Calculated properties

Calculations on dissolved Cr in rhodium monosilicide (RhSi) (Pnma) (chemical potentials bounded by the elemental phases or spontaneous vacancy formation, competing compounds not considered) with RPBE on r²SCAN geometries (remark: the same calculation in r2SCAN missed its lab check; this route is in doubt) yield an equilibrium E_a for Rh-vacancy-assisted diffusion from the ground-state site, Rh-rich of 5.58 eV and an equilibrium activation energy for diffusion by the Rh vacancy mechanism, relative to its most stable site (Si-rich limit) of 3.66 eV.